crystal  case  method  remark  result
elementary step cyclo-C6* → open-chain C6* over Si-terminated NbSi₂(101̄2)  chain-C6: a chain of bare carbon atoms, ring-C6: a ring of bare carbon atoms  RPBE//rev-vdW-DF2  not checked against measurements; the surface itself rearranges  reaction energy (each species adsorbed separately) -0.87 eV
bare W(110)  reaction PhCOOH → C7H5O2* + H* (by C-H scission; PhCOOH = benzoic acid), 1.13 nm² cell  optB88-vdW//r2SCAN+rVV10  not checked against measurements  reaction energy (from the separated reactants to the adsorbed products) -3.46 eV
amorphous Si₃N₄ with 4.3×10¹⁴ cm⁻² NH₂ and 4.3×10¹⁴ cm⁻² NH  reaction N-H* + Hf(OtBu)4 → N-Hf(OtBu)3* + tBuOH (Hf(OtBu)4 = tetrakis(tert-butoxo)hafnium) at a full inhibitor layer of butanal (bound by butanal → C4H8O*; 0.9 per nm²), surface cell area 1.16 nm²  optB88-vdW//r2SCAN+rVV10  not checked against measurements; its edge-sharing tetrahedra may be unusually reactive; one patch of a glass that a learned potential made; the slab has a lower form  reaction energy (from the separated reactants to the adsorbed products) -1.63 eV
surface reaction CHNH₂_ads → CHNH_ads + H_ads on single-crystal Ni(111)  -  RPBE//rev-vdW-DF2  not checked against measurements  reaction energy (each species adsorbed separately) -0.24 eV